Computed values

Formula; Symmetry; Case; Method; DOS within ~0.2 eV of E_F [states/eV per atom]; Spin polarization near E_F [%]; max. atomic spin moment m_s [μ_B]; Strain energy E_s [meV per atom]; σ_uniaxial (tensile > 0) [GPa]
Ba2MnReSb4; I-4m2; +1.5% uniaxial strain along [110]; PBE; 0.574; -6.39; 3.290; 1.598; 1.103